When In at the (11-24)[1-100] symmetric tilt grain boundary of hcp Ru (solute concentration at the boundary of 1 atom/0.65 nm²) is calculated with RPBE (remark: the same calculation in r2SCAN missed its lab check), the min E_seg vs. substitutional solute in bulk Ru (E_seg < 0: segregation favored) is -1.26 eV.